Computed values

According to DFT-HSE06, LiCuBeSiS4 (I-4) has a formation enthalpy of -0.97 eV atom⁻¹. According to DFT-r2SCAN, Ge1 Pb4 Te5 (No. 160) has a formation enthalpy of -0.39 eV atom⁻¹. According to DFT-r2SCAN, Al1 As1 Se1 Zn1 (No. 160) has a density ρ of 4.49 g/cm³, an energy above the convex hull of competing phases of 1 meV/atom and a cohesion energy of 3.35 eV atom⁻¹. According to r2SCAN+rVV10, Ir2Te5 (P-1) has a shear modulus μ of 56 GPa and a Young's modulus of 137 GPa. According to DFT-HSE06, CdZn5Se3S3 (Pmc21) has a net magnetic moment μ of 0.00 μB per atom. At the DFT-r2SCAN level, B4 Ru1 Tc1 (No. 59) (spin-orbit: if heavy) shows a r2SCAN resistivity of a square wire of width 8 nm at room temperature, including any spin-orbit correction of 11.2 micro-ohm cm. According to DFT-HSE06, Cs4 Ge1 Pb3 (No. 218) has a computed smallest direct gap of 1.35 eV and a computed band gap in the presence of spin-orbit coupling of 1.18 eV. According to Eliashberg theory (on r2SCAN's linear response, with PBEsol's spin-orbit correction), Cu1 Hf1 Zr1 (No. 12) has a linear specific heat coefficient γ_el (r2SCAN, incl. any SOC correction) of 4.74 mJ/(mol K²), a r2SCAN superconducting critical temperature from the anisotropic Eliashberg equations with any spin–orbit coupling (SOC) correction applied of 0.2 K, a r2SCAN electron-phonon coupling constant λ including any spin-orbit correction of 0.36, a T_c from the isotropic Eliashberg equations using r2SCAN with any SOC correction applied of 0.0 K, a λ⟨ω²⟩ of 78 meV² and a logarithmic moment ω_log of the Eliashberg spectral function at the r2SCAN level, after any spin-orbit correction of 11.9 meV. According to DFT-HSE06, Ac2Hf2O5S2 (I4/mmm) has a computed smallest direct gap of 3.54 eV and a computed band gap in the presence of spin-orbit coupling of 3.38 eV. At the r2SCAN+rVV10 level, Cd6 I3 In1 Sb4 (No. 119) shows a bulk modulus B of 32 GPa. According to DFT-r2SCAN, the (110) face of PtS-type PtO has an E_surf of 1.39 J m-2. According to DFT-r2SCAN, N1 V3 (No. 4) has a computed E_gap of 0.00 eV. When N1 V3 (phase not stated) is measured, the band gap is 0 eV (metallic, no gap). At the DFT-r2SCAN level, Al1 Cr4 (No. 166) shows a V/N of 13.2 A^3/atom. According to HSE06+D3, NbS3-I (No. 2) has a V/N of 18.0 A^3/atom. According to r2SCAN with the gap of HSE06, with independent particles, Ag1 Ge1 Te3 Y1 (No. 160) has a maximum principal index of refraction at λ = 1550 nm of 3.37. According to r2SCAN+rVV10, Hg2 K1 Mo2 Nb1 Se4 Te2 (No. 38) has a net magnetic moment μ of 0.00 μB per atom. According to DFT-r2SCAN, Mg1 N4 Ti3 (No. 65) has a formation enthalpy of -1.77 eV atom⁻¹. At the DFT-PBEsol level, Ge4 Mo1 O11 (No. 2) shows a density ρ of 5.94 g/cm³ and an energy above the convex hull of competing phases of 42 meV/atom. According to DFT-r2SCAN, Ca1 Ga1 In1 O4 (No. 62) has a bulk modulus B of 167 GPa. According to DFT-r2SCAN, the (11-26) surface of SrCu2Si (R-3m) has an E_surf of 0.99 J m-2. According to DFT-r2SCAN, the (22-1) face of O3 Si1 (No. 15) has an E_surf of 0.11 J m-2. According to HSE06 with spin-orbit coupling where it matters, at 300 K, Cu2 Ga1 P3 S3 Si2 Zn1 (No. 144) has an n-type DOS effective mass m_d* at the HSE06 level of 1.30 m_0. At the r2SCAN+rVV10 level, B3 F11 N2 O2 (No. 5) shows a density ρ of 2.14 g/cm³, an energy above the convex hull of competing phases of 22 meV/atom and a cohesion energy of 4.65 eV atom⁻¹. According to DFT-r2SCAN, clinopyroxene ZnSiO3 (No. 15) has a density ρ of 4.24 g/cm³, an energy above the convex hull of competing phases of 28 meV/atom and a cohesion energy of 5.40 eV atom⁻¹. As measured, ZnSiO3 (ilmenite, R-3) has a density of 5.253 g/cm³ (X-ray density, powder X-ray diffraction). According to r2SCAN+rVV10, Au2 Si1 Te3 (No. 36) has a density ρ of 7.68 g/cm³, an energy above the convex hull of competing phases of 117 meV/atom and a cohesion energy of 3.29 eV atom⁻¹. At the r2SCAN's bands fitted to HSE06's (with spin-orbit coupling) level, hexagonal Be3N2 (temperature: 300, bands: hse06, carriers: electrons, doping: 19) shows an input bandgap (HSE06+SOC) of 4.64 eV. At the r2SCAN+rVV10 level, Ge1 Li2 Se3 (No. 36) shows a net magnetic moment μ of 0.00 μB per atom. At the r2SCAN+U level, the (110) face of Ca2 O5 W1 (No. 33) shows an E_surf of 0.74 J m-2. According to DFT-r2SCAN, the (100) surface of Sr2Ga2O5 (Pbca) has an E_surf of 1.04 J m-2. At the DFT-r2SCAN level, MgAl2S4 (Imma) shows a net magnetic moment μ of 0.00 μB per atom. According to DFT-HSE06, Ru1 Te1 Ti1 (No. 216) has a computed E_gap of 1.67 eV. At the DFT-HSE06 level, HgIn2GeP4 (I-42m) shows a computed smallest direct gap of 1.08 eV and a density ρ of 5.42 g/cm³.